Q: What does r²SCAN+rVV10 on rescaled PBEsol geometries give for the Mo solute atom at the (0001) surface of Ru (space group No. 194) (unreconstructed, with the A step (close-packed, with a square microfacet), on the vicinal (01-19) surface with terraces 10.5 Å wide on average, between A and B steps in turn, one Mo per 8.1 Å of step, with Mo as an adatom on the terrace, in an hcp hollow)?
A: The magnetic moment on the Mo atom is 0.0 μ_B.

Q: What does r²SCAN+rVV10 on rescaled PBEsol geometries give for the solute Mo on the (111) surface of Cu (space group Fm-3m) (unreconstructed, with the A step (close-packed, with a square microfacet), on the vicinal (557) surface with terraces 12.4 Å wide, one Mo per 7.6 Å of step, with Mo in place of a step-edge Cu atom) (remark: relaxed with another moment than this method's; a lower electronic state may be missing)?
A: The magnetic moment on the Mo atom is 2.8 μ_B.